r2SCAN+rVV10 predicts that AgScZrSe4 (space group Imma, #74) (at 300 kelvin) has a phonon frequency at which cumulative κ_lat reaches 50% of the total of 30 cm⁻¹ and a phonon frequency at which cumulative κ_lat reaches 90% of the total of 129 cm⁻¹.

r²SCAN predicts that C15 TaV2 (at 600 kelvin) has a phonon frequency at which cumulative κ_lat reaches 50% of the total of 73 cm⁻¹ and a phonon frequency at which cumulative κ_lat reaches 90% of the total of 207 cm⁻¹.

r²SCAN predicts that BaZnB2O5 (space group C2, #5) (at 300 kelvin) has a phonon frequency at which cumulative κ_lat reaches 50% of the total of 45 cm⁻¹ and a phonon frequency at which cumulative κ_lat reaches 90% of the total of 107 cm⁻¹.

r²SCAN predicts that HfRuTe (space group F-43m, #216) (at 600 kelvin) has a phonon frequency at which cumulative κ_lat reaches 50% of the total of 78 cm⁻¹ and a phonon frequency at which cumulative κ_lat reaches 90% of the total of 151 cm⁻¹.

r²SCAN predicts that tetragonal YC2 (at 600 kelvin) has a phonon frequency at which cumulative κ_lat reaches 50% of the total of 103 cm⁻¹ and a phonon frequency at which cumulative κ_lat reaches 90% of the total of 152 cm⁻¹.

r2SCAN+rVV10 gives ZnSnSbAs (space group Cc) (at 300 K) a phonon frequency at which cumulative κ_lat reaches 50% of the total of 32 cm⁻¹ and a phonon frequency at which cumulative κ_lat reaches 90% of the total of 84 cm⁻¹.

r²SCAN predicts that LaCuZnP2 (space group P3m1, #156) (at 300 kelvin) has a phonon frequency at which cumulative κ_lat reaches 50% of the total of 62 cm⁻¹ and a phonon frequency at which cumulative κ_lat reaches 90% of the total of 100 cm⁻¹.

r²SCAN predicts that Co5PtS8 (space group F-43m) (at 600 K) has a phonon frequency at which cumulative κ_lat reaches 50% of the total of 50 cm⁻¹ and a phonon frequency at which cumulative κ_lat reaches 90% of the total of 190 cm⁻¹.